Crystal; Space group; System; Functional; Remark; Result; experiment
RuNiSi4(101); P4/mmm; film thickness 6.4 Å; r2SCAN; doubtful: it includes the strain energy of another functional's geometry; surface formation energy 1.21 J m-2; -
AsI3 (arsenic triiodide); R-3; -; PBE+D3(BJ); doubtful; CBM effective mass 0.49 m₀; -
TiPtSi; Pnma; In at the Si position, substitution level 1/8; PBEsol; -; "cell length a 6.333 Å; lattice constant b 3.822 Å; unit-cell parameter c 7.413 Å; average distance from the impurity site to the 9 nearest atoms 2.709 Å; change in cell volume per atom 2.827 %"; -
wurtzite mercury telluride(10-10); -; film thickness 4.0 Å; PBEsol; -; computed minimum direct band gap 1.012 eV; bulk HgTe (zincblende, F-43m): band gap 0.0 eV (298 K, zero-gap, direct)